Simulation summary

PBEsol predicts that the asymmetric 53° grain boundary (12 -10 -2 3)/(-4 -6 10 13) in hcp Ru with interstitial O (site ranked 135 of 161 from the most stable by a learned potential, 0.77 solute atoms per nm²) (remark: not checked against measurements; may depend on the cell's size) has a ΔE_seg (reference: solute at its most stable site in bulk Ru, negative = favourable) of -0.12 eV.